Computed values

Q: What does DFT-HSE06 give for trigonal LiBaIrF6 in P312, #149?
A: The calculated bandgap energy is 4.70 eV.

Q: What does DFT-HSE06 give for CsYCrCl6 in C2?
A: The calculated bandgap energy is 3.41 eV.

Q: What does r²SCAN+U+rVV10 give for In2TiBr2Cl4 in C2/m?
A: The calculated bandgap energy is 1.20 eV.

Q: What does DFT-r2SCAN give for hexagonal Y3Mg3CuSi2 in P-62m, #189?
A: The calculated bandgap energy is 0.00 eV.

Task: estimate the DFT-HSE06 result for tetragonal La5AuTe4 in I4/m, #87.
Answer: calculated bandgap energy 0.00 eV

Q: What does GW (G0W0@r²SCAN) give for orthorhombic BaLaGaO4 in P212121, #19?
A: The calculated bandgap energy is 6.28 eV.

Task: estimate the DFT-r2SCAN result for Ag6HfF12 in R-3.
Answer: calculated bandgap energy 0.00 eV

Task: estimate the DFT-HSE06 result for V2O3(OH)3 in P-1.
Answer: calculated bandgap energy 1.41 eV

Task: estimate the DFT-r2SCAN result for tetragonal La2Sc2Ge2H in I4/mmm, #139.
Answer: calculated bandgap energy 0.00 eV

Task: estimate the DFT-HSE06 result for tetragonal AgSnSiSe4 in I-4, #82.
Answer: calculated bandgap energy 0.00 eV

Q: What does DFT-HSE06 give for monoclinic Tl3TmBi2Se6 in C2/m, #12 (remark: 4f levels left out)?
A: The calculated bandgap energy is 1.18 eV.

Q: What does DFT-r2SCAN give for Sc2Mn12Si7 in P-6?
A: The calculated bandgap energy is 0.00 eV.

Task: estimate the DFT-HSE06 result for triclinic C12H14O5S in P-1, #2.
Answer: calculated bandgap energy 5.99 eV

Task: estimate the DFT-HSE06 result for cubic PmRhTe in F-43m, #216 (remark: 4f levels left out).
Answer: calculated bandgap energy 1.20 eV

Task: estimate the DFT-r2SCAN result for monoclinic InGa6Sn2 in C2/m, #12.
Answer: calculated bandgap energy 0.00 eV

Task: estimate the DFT-HSE06 result for orthorhombic Ba2Y2Mn4O11 in Cmmm, #65.
Answer: calculated bandgap energy 2.82 eV